DFT results

transition-state theory with Eckart tunneling on r²SCAN-D4//ωB97X-D3(BJ) predicts that the gas-phase reaction Si(CH3)3(NHSi(CH3)3) + Si(OH)(OSiH3)3 → Si(CH3)3(OSi(OSiH3)3) + Si(CH3)3(NH2) (second reactant: a molecular model of a lone silanol; surface modeled: silica) (remark: not checked against measurements) has a log₁₀ of the rate coefficient in cm³ molecule⁻¹ s⁻¹ at 100 °C in the high-pressure limit of -26.1, a log₁₀ of the rate coefficient in cm³ molecule⁻¹ s⁻¹ at 200 °C in the high-pressure limit of -24.5, a log₁₀ of the rate coefficient in cm³ molecule⁻¹ s⁻¹ at 300 °C in the high-pressure limit of -23.5 and a log₁₀ of the rate coefficient in cm³ molecule⁻¹ s⁻¹ at 400 °C in the high-pressure limit of -22.8.

transition-state theory with Eckart tunneling on PW6B95-D3(BJ)//ωB97X-D3(BJ) predicts that the gas-phase reaction NH3 + SiH(OSiH3)3 → H2 + Si(NH2)(OSiH3)3 (second reactant: a molecular model of a hydride; surface modeled: silica) (remark: not checked against measurements) has a log₁₀ of the rate coefficient in cm³ molecule⁻¹ s⁻¹ at 100 °C in the high-pressure limit of -33.8, a log₁₀ of the rate coefficient in cm³ molecule⁻¹ s⁻¹ at 200 °C in the high-pressure limit of -29.6, a log₁₀ of the rate coefficient in cm³ molecule⁻¹ s⁻¹ at 300 °C in the high-pressure limit of -26.8 and a log₁₀ of the rate coefficient in cm³ molecule⁻¹ s⁻¹ at 400 °C in the high-pressure limit of -24.7.

transition-state theory with Eckart tunneling on r²SCAN-D4//ωB97X-D3(BJ) gives the protolytic elimination of HCl from AlCl3 + HI to form AlCl2I in the gas phase (remark: the same calculation in ωB97M-V missed its lab check on rates) a log₁₀ of the rate coefficient in cm³ molecule⁻¹ s⁻¹ at 100 °C in the high-pressure limit of -11.2, a log₁₀ of the rate coefficient in cm³ molecule⁻¹ s⁻¹ at 200 °C in the high-pressure limit of -11.4, a log₁₀ of the rate coefficient in cm³ molecule⁻¹ s⁻¹ at 300 °C in the high-pressure limit of -11.6 and a log₁₀ of the rate coefficient in cm³ molecule⁻¹ s⁻¹ at 400 °C in the high-pressure limit of -11.7.

transition-state theory with Eckart tunneling on PW6B95-D3(BJ)//ωB97X-D3(BJ) gives the gas-phase protolysis Ru(C2H5)Cp(CO)2 + HCl → RuCpCl(CO)2 + C2H6 (remark: the same calculation in ωB97M-V missed its lab check on rates; one step's saddle wasn't found in DFT) a log₁₀ of the rate coefficient in cm³ molecule⁻¹ s⁻¹ at 100 °C in the high-pressure limit of -24.7, a log₁₀ of the rate coefficient in cm³ molecule⁻¹ s⁻¹ at 200 °C in the high-pressure limit of -22.3, a log₁₀ of the rate coefficient in cm³ molecule⁻¹ s⁻¹ at 300 °C in the high-pressure limit of -20.8 and a log₁₀ of the rate coefficient in cm³ molecule⁻¹ s⁻¹ at 400 °C in the high-pressure limit of -19.6.

transition-state theory with Eckart tunneling on r²SCAN-D4//ωB97X-D3(BJ) gives the gas-phase reaction Ru(dmbd)(CO)2 + C6H5OH → RuH(OC6H5)(dmbd)(CO)2 (second reactant: a molecular model of a phenolic hydroxyl; surface modeled: an oxidised carbon mask, or a resist; dmbd: 2,3-dimethylbutadiene) (remark: not checked against measurements; part of the path wasn't followed, so the barrier may be higher) a log₁₀ of the rate coefficient in cm³ molecule⁻¹ s⁻¹ at 100 °C in the high-pressure limit of -24.6, a log₁₀ of the rate coefficient in cm³ molecule⁻¹ s⁻¹ at 200 °C in the high-pressure limit of -22.9, a log₁₀ of the rate coefficient in cm³ molecule⁻¹ s⁻¹ at 300 °C in the high-pressure limit of -21.7 and a log₁₀ of the rate coefficient in cm³ molecule⁻¹ s⁻¹ at 400 °C in the high-pressure limit of -20.9.

transition-state theory with Eckart tunneling on r²SCAN-D4//ωB97X-D3(BJ) gives the gas-phase reaction Si(CH3)3(OCH3) + Si(OCH3)(OSiH3)3 → Si(CH3)3(OSi(OSiH3)3) + CH3OCH3 (second reactant: a molecular model of a methoxy group; surface modeled: silica) (remark: not checked against measurements) a log₁₀ of the rate coefficient in cm³ molecule⁻¹ s⁻¹ at 100 °C in the high-pressure limit of -57.8, a log₁₀ of the rate coefficient in cm³ molecule⁻¹ s⁻¹ at 200 °C in the high-pressure limit of -49.3, a log₁₀ of the rate coefficient in cm³ molecule⁻¹ s⁻¹ at 300 °C in the high-pressure limit of -43.7 and a log₁₀ of the rate coefficient in cm³ molecule⁻¹ s⁻¹ at 400 °C in the high-pressure limit of -39.7.

transition-state theory with Eckart tunneling on PBE0-D3(BJ)//ωB97X-D3(BJ) predicts that the gas-phase ligand-exchange reaction MoF6 + Al(CH3)2Cl → MoClF5 + Al(CH3)2F (remark: not checked against measurements) has a log₁₀ of the rate coefficient in cm³ molecule⁻¹ s⁻¹ at 100 °C in the high-pressure limit of -16.9, a log₁₀ of the rate coefficient in cm³ molecule⁻¹ s⁻¹ at 200 °C in the high-pressure limit of -16.4, a log₁₀ of the rate coefficient in cm³ molecule⁻¹ s⁻¹ at 300 °C in the high-pressure limit of -16.1 and a log₁₀ of the rate coefficient in cm³ molecule⁻¹ s⁻¹ at 400 °C in the high-pressure limit of -15.8.

transition-state theory with Eckart tunneling on ωB97M-V//ωB97X-D3(BJ) gives the reaction WF6(g) + SiH4(g) → W(SiH3)F5(g) + HF(g) (remark: not checked against measurements) a log₁₀ of the rate coefficient in cm³ molecule⁻¹ s⁻¹ at 100 °C in the high-pressure limit of -43.6, a log₁₀ of the rate coefficient in cm³ molecule⁻¹ s⁻¹ at 200 °C in the high-pressure limit of -37.0, a log₁₀ of the rate coefficient in cm³ molecule⁻¹ s⁻¹ at 300 °C in the high-pressure limit of -32.7 and a log₁₀ of the rate coefficient in cm³ molecule⁻¹ s⁻¹ at 400 °C in the high-pressure limit of -29.6.